First-principles data

compound	method	longitudinal speed of sound [km/s]	transverse speed of sound [km/s]	Debye temperature [K]	expt.
hafnium indium carbide MAX phase	vdW-DF-cx	4.86	2.92	372	Debye temperature 330 K (211 MAX phase, calorimetric)